Calculated properties

[HSE06 on r2SCAN geometries] amorphous Ga2O3, Ga atom (bonded to 5 O; 2.45 Å from the defect) at interstitial H (charge -1; as a hydroxyl; nearest metals Ga at 2.4 Å, Ga at 2.5 Å, Ga at 2.7 Å, Ga at 2.7 Å and Ga at 2.8 Å) (remark: such values missed their lab check; a learned potential made the glass; metals trap two of the electrons): quadrupole coupling C_Q of ⁷¹Ga = -10.7 MHz
[DFT (r2SCAN)] amorphous In-Ga oxide (In:Ga = 1:5), Ga atom (neighbours O at 1.85, 1.93, 1.95 and 2.05 Å; H at 1.65 Å; nearest metal Ga at 2.85 Å; 1.65 Å from the defect) at an O vacancy with two H 4.0 and 5.8 Å away (charge +2; as one H on metal and a hydroxyl; the missing O was bonded to 3 Ga; the metals nearest to the vacant site are Ga at 2.1 Å, Ga at 2.2 Å, Ga at 2.6 Å, Ga at 2.8 Å and Ga at 3.0 Å) (remark: such values missed their lab check; a learned potential made the glass; includes a lasting rearrangement of the glass): quadrupole coupling C_Q of ⁷¹Ga = -15.9 MHz, field-gradient asymmetry η = 0.79
[r2SCAN with semicore states] gallium zinc oxide (amorphous, 5 Ga per 1 Zn), Ga atom (bonded to 5 O at 1.80 to 2.29 Å), quenched structure 3, no defects (remark: such values missed their lab check; a learned potential made the glass): quadrupole coupling C_Q of ⁷¹Ga = 29.6 MHz